Calculated properties

bare amorphous InGaZnO4, surface Ga atom (bonded to 4 O; 2.5 Å below the surface's top heavy atom); HSE06 ΔSCF on r2SCAN+rVV10 geometries (remark: its lab check passed, but had no case like this; one small patch, and a learned potential made the glass); XPS chemical shift of Ga 2p3/2 from the substrate component -0.35 eV